First-principles data

| compound | symmetry | functional | net magnetic moment [μB/atom] |
|---|---|---|---|
| CsSbTe2 | R-3m | DFT (PBE) | 0.00 |
| Cs2NaBiBr6 | I4/m | r2SCAN+rVV10 | 0.00 |
| Zr2O | Pnnm | r2SCAN meta-GGA | 0.00 |
| BaCdPb3 | I4mm | r2SCAN meta-GGA | 0.00 |
| dicalcium germanide | P63/mmc | r2SCAN+rVV10 | 0.00 |
| CoCu2Ga4 | P4/mmm | DFT-LDA | 0.00 |
| TcPd2 | Immm | DFT (PBEsol) | 0.00 |
| BaAl2TeI6 | P1 | r2SCAN+rVV10 | 0.00 |
| PdGaO2 | R-3m | r2SCAN+rVV10 | 0.00 |
| TcRu3B6 | P3m1 | r2SCAN meta-GGA | 0.00 |
| Rb2HfF6 | Fm-3m | r2SCAN meta-GGA | 0.00 |
| AuAlS2 | R-3m | r2SCAN+D4 | 0.00 |
| PbGaO(PO4) | P212121 | r2SCAN meta-GGA | 0.00 |
| Mg2VN3 | C2/m | r2SCAN meta-GGA | 0.00 |
| LaAsS | Pnma | r2SCAN meta-GGA | 0.00 |
| ThCr2Si2-type BaNi2As2 | - | r2SCAN meta-GGA | 0.00 |